We ran r²SCAN molecular dynamics on one impact of a neutral 25 eV Ar atom on aminated monoclinic HfO2(001), with 3.8 bridging NH2 and 3.8 bridging OH per nm², after adding 3.8 HF per nm² (perpendicular incidence, path 0.12 Å from F lying 0.3 Å above the top and 1.94 Å from Hf lying 0.8 Å below the top, slab temperature 0 K) (remark: not checked against measurements; one trajectory, not a mean) and found that its exit angle of the reflected Ar (from the normal) is 16 degrees and its scattering angle of the reflected Ar (from its incident direction) is 164 degrees.